PBE predicts that CoTl3 (P42/mnm) has a magnetic moment of 0.24 μB per atom.

Experiment gives NiAl (Pm-3m) a = 2.887 Å (B2) and a density of 5.91 g/cm³ (CsCl type (B2), theoretical density). PBE gives B2 nickel monoaluminide (Pm$\bar{3}$m) a lattice constant a of 2.893 Å, a density of 5.879 g/cm³ and a mean distance to the nearest neighbour of 2.505 Å.

AM05 predicts that GeO$_4$Si (P2) has an electron effective mass of 0.53 electron masses.

PBE predicts that As$_2$GaPSb$_2$ (Immm) (external pressure of 2 GPa) has a density of states within about 0.2 eV of the Fermi level of 0.380 states/eV per atom.

PBE+D3(BJ) gives CaF$_4$Ge (P4/nmm) an electron effective mass of 0.78 electron masses.

SevenNet-0 (machine-learned potential) gives Na3Cl2Br (P-6m2) (+1.5% biaxial strain in the (0001) plane) an energy relative to the unstrained cell of 1.591 meV/atom and a mean in-plane stress, positive in tension of 0.676 GPa.

PBE gives GeSi (Pm) a shortest distance from Si to its first shell of neighbours of 2.388 Å and a longest distance from Si to its first shell of neighbours of 2.452 Å.

PBEsol predicts that an ultrathin sheet of Ge$_2$SSe (in-plane uniaxial ε = +2%, ⊥ shortest lattice translation) (remark: without LO-TO splitting) has a highest zone-center phonon of 309 cm⁻¹.

PW91 gives Cd2AsCl (P3m1) (-1% uniaxial strain along [0001]) a volume of 30.8 Å³ per atom.

PBEsol gives Al$_6$CoCu$_2$Mn$_3$ (P4/mmm) (external pressure of 20 GPa) a calculated band gap of 0.00 eV.

PBE gives SmLa (R-3m) (+0.75% uniaxial strain along [1-100]) a density of states within about 0.2 eV of the Fermi level of 4.427 states/eV per atom, a spin polarisation near the Fermi level of 64.86 %, a largest spin moment on one atom of 5.633 μB, an energy relative to the unstrained cell of 0.087 meV/atom and a uniaxial stress, positive in tension of 0.258 GPa.

PBEsol gives ScInN2 (P4/mmm) a volume of 11.9 Å³ per atom.

HSE03 gives CdHg4ZnSe6 (Cm) a calculated band gap of 0.31 eV.

r2SCAN+rVV10 predicts that MoO$_8$W$_3$ (P$\bar{6}$m2) has a calculated band gap of 0.41 eV.

PBE predicts that an ultrathin sheet of WS$_2$ (tungsten disulphide) (in-plane strain: -2%, biaxial) has an electron affinity of 3.69 eV.

PET-MAD-S 1.6 (machine-learned potential) predicts that Al5PAs2Sb2 (Cm) has a bulk modulus of 62 GPa.